amorphous multicomponent oxide with In, Ga and Zn cations in a mole ratio of 5:1:3, O atom (of a hydroxyl; neighbours Ga at 1.97 Å (which has 4 O), In at 2.16 Å (5 O), Zn at 2.35 Å (5 O); H at 0.994 Å; 0.99 Å from the defect) at interstitial H (charge +1; as a hydroxyl; nearest metals Ga at 2.3 Å, In at 2.5 Å, Ga at 2.8 Å, In at 2.9 Å and Zn at 3.0 Å), broadening = 1 eV, energy calibrated to expt. ZnO peak / LAK with a full core hole on r2SCAN geometries (remark: not checked against measurements; a learned potential made the glass; includes a lasting rearrangement of the glass) / peak cross-section of the O K-edge absorption (1st of 2 peaks): 1.40 Mb / peak cross-section of the O K-edge absorption (2nd of 2 peaks): 1.01 Mb
amorphous In-Ga oxide (In:Ga = 1:2), O atom (neighbours Ga at 1.91 Å (which has 4 O), Ga at 1.95 Å (4 O), In at 2.15 Å (5 O); 1.7 Å from the defect) at an O vacancy (charge +2; the missing O was bonded to 1 In and 2 Ga; nearest metals Ga at 1.8 Å, In at 2.1 Å, Ga at 2.6 Å, Ga at 3.2 Å and In at 3.3 Å), 1 eV broadening, energy scale calibrated to ZnO's measured peak / r2SCAN with a full core hole (remark: not checked against measurements; a learned potential made the glass; includes a lasting rearrangement of the glass) / peak cross-section of the O K-edge absorption (1st of 3 peaks): 1.30 Mb / peak cross-section of the O K-edge absorption (2nd of 3 peaks): 0.83 Mb / peak cross-section of the O K-edge absorption (3rd of 3 peaks): 0.46 Mb
amorphous In-Ga-Zn oxide (In:Ga:Zn = 1:4:1), O atom (neighbours Ga at 1.83 Å (which has 4 O), Ga at 1.87 Å (5 O), Ga at 2.01 Å (6 O)), defect-free, quenched sample 2, 1 eV broadening, energy scale calibrated to ZnO's measured peak / LAK with a full core hole on r2SCAN geometries (remark: not checked against measurements; a learned potential made the glass) / peak cross-section of the O K-edge absorption (1st of 2 peaks): 1.37 Mb / peak cross-section of the O K-edge absorption (2nd of 2 peaks): 0.66 Mb
amorphous multicomponent oxide with In, Ga and Zn cations in a mole ratio of 2:1:2, O atom (of a hydroxyl; neighbours Ga at 1.96 Å (which has 5 O), In at 2.26 Å (6 O), In at 2.26 Å (6 O); H at 1.004 Å; 1.0 Å from the defect) at interstitial H (charge +1; as a hydroxyl; nearest metals Ga at 2.5 Å, Ga at 2.5 Å, Zn at 2.6 Å, In at 2.7 Å and In at 2.7 Å), broadening = 1 eV, energy calibrated to expt. ZnO peak / r2SCAN with a full core hole (remark: not checked against measurements; a learned potential made the glass; includes a lasting rearrangement of the glass) / peak cross-section of the O K-edge absorption (1st of 2 peaks): 0.85 Mb / peak cross-section of the O K-edge absorption (2nd of 2 peaks): 1.59 Mb
a-In-Ga-O (cation ratio In:Ga = 1:1), O atom (neighbours Ga at 1.82 Å (which has 4 O), Ga at 2.01 Å (5 O), In at 2.16 Å (6 O), In at 2.20 Å (7 O)), undefected host, quenched structure no. 8, broadening width 1 eV, energies corrected to reproduce the experimental peak in ZnO / r2SCAN with half a core hole (remark: not checked against measurements; a learned potential made the glass) / peak cross-section of the O K-edge absorption (1st of 3 peaks): 1.39 Mb / peak cross-section of the O K-edge absorption (2nd of 3 peaks): 0.89 Mb / peak cross-section of the O K-edge absorption (3rd of 3 peaks): 0.57 Mb
a-Ga-Zn-O (cation ratio Ga:Zn = 1:1), O atom (of a hydroxyl; neighbours Ga at 1.98 Å (which has 5 O), Zn at 1.98 Å (4 O), Zn at 2.00 Å (4 O); H at 1.019 Å; 1.02 Å from the defect) at interstitial H (charge +1; as a hydroxyl; nearest metals Zn at 2.3 Å, Ga at 2.3 Å, Zn at 2.4 Å, Ga at 2.6 Å and Ga at 2.6 Å), broadening = 1 eV, energy calibrated to expt. ZnO peak / LAK with a full core hole on r2SCAN geometries (remark: not checked against measurements; a learned potential made the glass) / peak cross-section of the O K-edge absorption (the only peak): 1.77 Mb
a-In-Zn-O (cation ratio In:Zn = 2:1), O atom (neighbours Zn at 2.10 Å (which has 4 O), In at 2.13 Å (5 O), In at 2.15 Å (6 O), In at 2.21 Å (6 O)), undefected host, quenched structure no. 2, broadening width 1 eV, energies corrected to reproduce the experimental peak in ZnO / LAK with a full core hole on r2SCAN geometries (remark: not checked against measurements; a learned potential made the glass) / peak cross-section of the O K-edge absorption (1st of 4 peaks): 0.94 Mb / peak cross-section of the O K-edge absorption (2nd of 4 peaks): 0.62 Mb / peak cross-section of the O K-edge absorption (3rd of 4 peaks): 0.70 Mb / peak cross-section of the O K-edge absorption (4th of 4 peaks): 0.33 Mb
amorphous In-Zn oxide (In:Zn = 1:1), O atom (neighbours Zn at 1.92 Å (which has 4 O), In at 2.09 Å (6 O), In at 2.13 Å (5 O)), defect-free, quenched sample 7, 1 eV broadening, energy scale calibrated to ZnO's measured peak / LAK with a full core hole on r2SCAN geometries (remark: not checked against measurements; a learned potential made the glass) / peak cross-section of the O K-edge absorption (1st of 3 peaks): 0.96 Mb / peak cross-section of the O K-edge absorption (2nd of 3 peaks): 0.68 Mb / peak cross-section of the O K-edge absorption (3rd of 3 peaks): 0.48 Mb